DFT results

crystal  case  theory  remark  work function [eV]  work function shift with respect to the unmodified surface [eV]
F-covered Mo(110) at a coverage of 10.7 F atoms/nm², starting from the clean surface  surface area of 0.84 nm² per cell  rev-vdW-DF2//r²SCAN+rVV10  r2SCAN+rVV10 missed its lab check on level shifts  6.01  1.23